DFT results

Within LC-ωPBE-D3(BJ)/SMD//B3LYP-D4, the aqueous oxidation of the Si-Si bond of SiH3-SiH3 (a cluster model of silicon) by H2O2 with F⁻ (+3 explicit H2O, [preassociated etchant] = 1 M, stepwise oxidation) (remark: this method missed its lab check; the change with temperature is unreliable) is found to have a log10 of the Eyring rate per bond in s⁻¹ (80 °C, 1 mol/L of preassociated etchant) of -6.9. Within r²SCAN, a pair made of an arsenic-on-silicon substitution and a carbon-on-silicon antisite defect in 4H-silicon carbide (4H polytype, charge +1, C1 symmetry, local vibrational mode: the 2nd highest of 6 found about its light atoms, mostly of atoms other than the defect's C, in a phonon gap) (remark: its lab check passed, but had no case like this; the defect has a further local mode, which wasn't calculated) is found to have a harmonic wavenumber of 714 cm-1. the gas-phase reaction Y(OEt)3 → Y(OEt)2 + OEt was studied in r2SCAN-D4//PBE0-D3(BJ) (remark: not checked against measurements), where its bond dissociation enthalpy at 298 K equals 430.2 kJ/mol. Within r²SCAN, ReBe2 (space group P63/mmc) (remark: not checked against measurements) is found to have a share of the projected density of states at the Fermi level (Re s orbitals) of 2 %, a share of the projected density of states at the Fermi level (Re p orbitals) of 2 %, a share of the projected density of states at the Fermi level (Re d orbitals) of 75 %, a share of the projected density of states at the Fermi level (Be s orbitals) of 6 % and a share of the projected density of states at the Fermi level (Be p orbitals) of 14 %. an O vacancy near the interface of Al2O3 on 4H-SiC(0001) (2.9 Å into the amorphous Al2O3 from interface 1, the Si face, (0001), of 4H-SiC against Al2O3, at a site bonded to 3 Al) was studied in HSE (remark: one site in one model), where its net spin moment (charge state +2) equals 0.00 μB and its shortest distance across the vacancy, Al-Al (charge state +2) equals 3.92 Å. the gas-phase dissociation SnMe3(O2CH) → SnMe2(O2CH) + CH3 was studied in r2SCAN-D4//ωB97X-D3(BJ) (remark: not checked against measurements), where its bond dissociation energy at 0 K equals 2.68 eV. A Ga atom (bonded to 5 O; 3.29 Å from the defect) at interstitial H (charge +1; as a hydroxyl; nearest metals Zn at 2.6 Å, In at 2.6 Å, In at 2.7 Å, Ga at 3.3 Å and Ga at 3.6 Å) in a-InGaZnO4 at a low density of 4.75 g/cm³ was studied in r²SCAN (remark: such values missed their lab check; a learned potential made the glass; includes a lasting rearrangement of the glass), where its quadrupole coupling C_Q of ⁷¹Ga equals 16.5 MHz and its field-gradient asymmetry η equals 0.51. the gas-phase reaction GeMe3(NiPr2) → GeMe3 + NiPr2 was studied in a collision-limit estimate on PBE0-D3(BJ) (remark: not checked against measurements), where its log10 of an upper bound on the high-pressure rate constant in s⁻¹ (200 °C) equals -11.5, its log10 of an upper bound on the high-pressure rate constant in s⁻¹ (300 °C) equals -6.0 and its log10 of an upper bound on the high-pressure rate constant in s⁻¹ (400 °C) equals -2.2. Within LC-ωPBE-D3(BJ)/SMD//B3LYP-D4, the aqueous cleavage of the Si-C bond of Si(CH2SiH3)2F-CH2SiH3 (a cluster model of SiC or SiCO) by F⁻ (3 further explicit waters, etchant at 1 mol/L, associative path) (remark: this method missed its lab check; the change with temperature is unreliable) is found to have a log10 of the Eyring rate per bond in s⁻¹ (80 °C, 1 mol/L of etchant) of -15.2. A titanium-on-silicon substitution in β-silicon nitride (charge -2, spin 1, about Cs symmetry, nucleus: Si with 4 N at 1.63 to 1.76 Å, 3.0 Å from the atom with the most spin, mean of 2 alike) was studied in r2SCAN on HSE06 geometries (remark: the isotropic part lacks core polarization), where its isotropic ²⁹Si hyperfine coupling a equals -23.8 MHz and its axial ²⁹Si hyperfine coupling b (A∥ = a + 2b) equals -0.89 MHz. Within harmonic transition-state theory on rev-vdW-DF2, the reaction P2* → 2 P* on Ni-terminated δ-Ni2Si(100) (axes b < a < c) (remark: this method missed its lab check on barriers; the saddle has no imaginary mode on a rigid slab; the barrier may be too low, as DFT didn't follow the whole path) is found to have a log10 of the forward rate constant in s⁻¹ (200 °C) of 10.3, a log10 of the forward rate constant in s⁻¹ (300 °C) of 10.7 and a log10 of the forward rate constant in s⁻¹ (400 °C) of 11.1. A vacancy of N in wurtzite AlN (space group P63mc) (net spin 1 μB at charge +2 and 0 μB at charge +1) was studied in HISS + one-dimensional multiphonon theory with HSE06 coupling (remark: such values missed their lab check badly, and real capture can be far faster), where its direct multiphonon capture cross-section at 300 K (hole capture at charge +1) equals 2.7e-19 cm².